DFT results

anti-ThCr2Si2-type BiGd<sub>2</sub>O<sub>2</sub> (biaxial ε<sub>∥</sub> = +1%, (001) plane) was studied in PBEsol (remark: without LO-TO splitting), where its top optical phonon equals 492 cm-1. Zr3TaC4 (space group Cmmm) was studied in HSE06, where its volume equals 12.3 Å³/atom. Within MACE-MPA-0 (machine-learned potential), ThCr2Si2-type SrCo2Si2 (space group I4/mmm) (+1% biaxial strain in the (001) plane) (remark: without LO-TO splitting) is found to have a top optical phonon of 322 cm-1. Within BLYP+SOC, IrNiZnZr (space group No. 216) (using the MgZrIrNi cell parameters) (remark: doubtful) is found to have a net moment of 0.00 μB/atom. Within PET-MAD-S 1.6 (machine-learned potential), Al<sub>2</sub>AsP (space group No. 156) is found to have a volume of 21.7 Å³/atom. NbO<sub>6</sub>ScSr<sub>2</sub> (space group No. 148) was studied in HSE06, where its calculated smallest direct gap equals 4.735 eV. BeNaP (space group No. 187) was studied in RPA@r2SCAN, where its energy of formation equals -0.60 eV/atom. Experiment gives OSr (Fm-3m) a static permittivity of 13. Within r2SCAN, zincblende OSr is found to have a static permittivity of 6.8. Within LDA, AlN<sub>5</sub>Sc<sub>2</sub>Y<sub>2</sub> (space group No. 160) (remark: doubtful: it includes the strain energy of another functional's geometry) is found to have an energy of formation of -2.19 eV/atom. CdIn4P4Se (space group R3m) was studied in GW (G0W0@r2SCAN), where its calculated smallest direct gap equals 1.202 eV. Hg<sub>3</sub>SeTe<sub>3</sub>Zn (space group No. 25) was studied in r2SCAN, where its lattice constant a equals 4.492 Å, its lattice constant b equals 8.986 Å, its lattice constant c equals 6.374 Å, its density equals 7.286 g/cm³, its mean distance to the nearest neighbour equals 2.672 Å and its shortest distance from Zn to its first shell of neighbours equals 2.637 Å. As measured, InP (Fm-3m) has a bulk modulus of 130 GPa (6-coordinate, high-pressure phase). Within PET-OMAD-S (machine-learned potential), NaCl-type InP is found to have a bulk modulus of 80 GPa. Within optB88-vdW, MnP-type PdSi (space group No. 62) (biaxial ε<sub>∥</sub> = -2%, (001) plane) is found to have a density of states within about 0.2 eV of the Fermi level of 0.287 states/eV per atom, an energy relative to the unstrained cell of 7.023 meV/atom and a mean in-plane stress, positive in tension of -3.774 GPa. RbCsTl2BrCl3 (space group Pm) was studied in r2SCAN, where its lowest optical phonon at the zone centre (negative if imaginary) equals 19.53 cm⁻¹, its mean electronic relative permittivity equals 3.017 and its long-wavelength refractive index (mean over directions) equals 1.737. Within PBEsol, Ag2CdSiS4 (space group Pmn21) is found to have a transverse speed of sound in a polycrystal of 1.961 km/s and an elastic Debye temperature of 236.8 K. Within PET-OMAD-S (machine-learned potential), PSnW<sub>2</sub> (space group No. 99) is found to have an elastic constant C44 of 112.7 GPa, a Poisson's ratio (Hill average) of 0.235, a longitudinal speed of sound in a polycrystal of 4.845 km/s, a transverse speed of sound in a polycrystal of 2.850 km/s and an elastic Debye temperature of 369.8 K. C<sub>4</sub>NbTaTi<sub>2</sub> (space group No. 99) was studied in HISS, where its calculated band gap equals 0.00 eV. BiIMgS<sub>2</sub> (space group No. 12) was studied in DD-r2SCANH, where its calculated smallest direct gap equals 2.899 eV. Within HSE06, HgLi<sub>2</sub>S<sub>3</sub>SeSi (space group No. 8) is found to have a mean distance from the Li site to its 4 nearest neighbours of 2.445 Å. Within HSE06, Ir7Cu (space group Fm-3m) (remark: doubtful) is found to have a density of states within about 0.2 eV of the Fermi level of 0.707 states/eV per atom. Within OFR2, CaPt<sub>2</sub>SnTi (space group No. 119) is found to have a volume of 20.3 Å³/atom. Within HLE17, GeO<sub>8</sub>SiTi<sub>2</sub> (space group No. 119) is found to have a calculated smallest direct gap of 2.534 eV. Within r2SCAN, InGa3Sb4 (space group Pmm2) is found to have an energy of formation of -0.22 eV/atom. Within r2SCAN, Ag3TiF7 (space group R3m) (+1% uniaxial strain along [11-20]) is found to have a lattice constant c of 9.694 Å, a density of 5.745 g/cm³, a mean distance to the nearest neighbour of 2.058 Å, a shortest distance from F to its first shell of neighbours of 1.915 Å, a longest distance from F to its first shell of neighbours of 1.979 Å and a mean transverse strain of -0.354 %. Br<sub>6</sub>CdCsSc (space group No. 149) was studied in PBEsol, where its volume equals 37.8 Å³/atom. BaLaTe<sub>2</sub> (space group No. 166) (+2% biaxial (0001) strain at constant perpendicular cell length) was studied in SevenNet-0 (machine-learned potential) (remark: without LO-TO splitting), where its top optical phonon equals 96 cm-1. Within PBEsol, CdTe (biaxial ε<sub>∥</sub> = +2%, (110) plane) is found to have an energy relative to the unstrained cell of 5.618 meV/atom and a mean in-plane stress, positive in tension of 1.312 GPa. Ta4Te5Se3 (space group Cm) was studied in HSEsol, where its calculated band gap equals 0.00 eV. Within LAK, B<sub>3</sub>N<sub>6</sub>NaSr<sub>4</sub> (space group No. 229) is found to have an energy of formation of -1.29 eV/atom. Within r2SCAN, Rb2AuCuSe2 (space group C2/m) (+1% uniaxial strain along [100]) is found to have an energy relative to the unstrained cell of 0.299 meV/atom and a uniaxial stress, positive in tension of 0.278 GPa. Within r2SCAN+D3(BJ)-ATM, Cd8SeTe7 (space group P-4m2) is found to have a calculated band gap of 1.12 eV. CuIn<sub>3</sub>Lu (space group No. 107) was studied in HSEsol, where its calculated band gap equals 0.00 eV.